First-principles data

amorphous MoO3 surface bearing 4.1 OH groups per square nanometer, a model of the native oxide on Mo metal, reaction O-H* + Hf(NMe2)4 → O-Hf(NMe2)3* + HNMe2 (Hf(NMe2)4 = tetrakis(dimethylamido)hafnium) at a full inhibitor layer of pyridine (bound by pyridine → C5H4N* + H*; 2.0 per nm²), less one molecule per cell,, 1.46 nm² cell / r2SCAN+rVV10 (remark: not checked against measurements; one patch of a glass that a learned potential made) / ΔE, separated reactants → adsorbed products -2.20 eV
bare TiN(100) slab, reaction MoCl5 → MoCl4* + Cl* at a full inhibitor layer of phenol (bound by phenol → C6H5O* + ½ H2; 5.6 per nm²), less one molecule per cell,, 1.78 nm² cell / rev-vdW-DF2//r2SCAN+rVV10 (remark: not checked against measurements) / ΔE, separated reactants → adsorbed products -2.57 eV
bare W(110), reaction MoCl5 → MoCl4* + Cl* at a full inhibitor layer of (3-aminopropyl)triethoxysilane (bound by APTES → SiC7H18NO2* + C2H5O*; 1.3 per nm²), 1.48 nm² cell / r2SCAN+rVV10 (remark: not checked against measurements; other bonds change too; the reference layer relaxed to a lower form) / ΔE, separated reactants → adsorbed products -4.90 eV
amorphous HfO2 surface with an OH density of 6.7 nm⁻², reaction C6H15OSi* + H2O → C6H16OSi + OH* at a full inhibitor layer of butyl(dimethylamino)dimethylsilane (bound by SiMe2(nBu)(NMe2) + H* → SiC6H15* + C2H7N; 2.5 per nm²), 1.19 nm² cell / rev-vdW-DF2//r2SCAN+rVV10 (remark: r2SCAN+rVV10 missed its lab check on layers' densities and losses; one patch of a glass that a learned potential made; other bonds change too) / ΔE, separated reactants → adsorbed products -0.43 eV / energy of the separated products relative to the separated reactants 0.56 eV / desorption energy of the gaseous by-product 0.99 eV